First-principles data

HISS run on O-vacancy defect near the interface of an amorphous ZrO2 film on amorphous Al2O3, 5.4 Å into the amorphous ZrO2 from interface 1, at a site bonded to 3 Zr (remark: one site in one model; a metastable level in HSE06; the same calculation in HSE06 missed its lab check) finished: ε(+1/0) − E_VBM, a-ZrO2 = 4.59 eV